Computed values

In the lab, LiAlO2 (phase not stated) shows a formation enthalpy of -1190 kJ/mol (298 K). r2SCAN meta-GGA predicts that LiAlO2 (C2/m) has a heat of formation of -2.95 eV per atom.
r2SCAN meta-GGA gives PdMnBaAs2 (P4/nmm, tetragonal) a heat of formation of -0.86 eV per atom.
GGA-PBE gives BiPt3La2 (P21/m, monoclinic) (non-spin-polarized) a heat of formation of -0.95 eV per atom.
r2SCAN+rVV10 predicts that Bi2PdK2 (Cmcm, orthorhombic) has a heat of formation of -0.35 eV per atom.